Computed values

harmonic transition-state theory on RPBE//rev-vdW-DF2 run on the reaction CCHCH2CHCCH2CH2CHO* → CCHCH2CCCH2CH2CHO* + H* on Ru(0001) finished: log10 of the rate constant of the forward reaction in s⁻¹ at 200 °C = 13.0, log10 of the rate constant of the forward reaction in s⁻¹ at 300 °C = 13.1, log10 of the rate constant of the forward reaction in s⁻¹ at 400 °C = 13.1, 300 °C reverse rate constant per site at unit coverages, log10(k/s⁻¹) = 6.2
harmonic transition-state theory on RPBE//rev-vdW-DF2 run on reaction Mo(CH2CHCH2)Cp(CO)2* → Mo(CH2CHCH2)Cp(CO)* + CO* on Mo(110) precovered with 4.6 O per nm², in-plane cell area 1.75 nm² (remark: may be too fast, as any rise to the separated fragments isn't counted) finished: log10 of the rate constant of the forward reaction in s⁻¹ at 200 °C = 11.2, log10 of the rate constant of the forward reaction in s⁻¹ at 300 °C = 11.5, log10 of the rate constant of the forward reaction in s⁻¹ at 400 °C = 11.7, log10 of the reactive sticking probability at 300 °C, assuming no blocking by the layer = 0.0